First-principles data

[HSE06] monoclinic HfO2 in P2_1/c, No. 14, Nb_Hf-Sr_Hf, charge -2, spin 1/2, about C1 symmetry, nucleus: Hf with 7 O at 2.07 to 2.26 Å, 3.43 Å from the atom with the most spin: net spin on the atom (in its Voronoi cell) = 0.005 electrons, net d spin on the atom (in its PAW sphere) = 0.004 electrons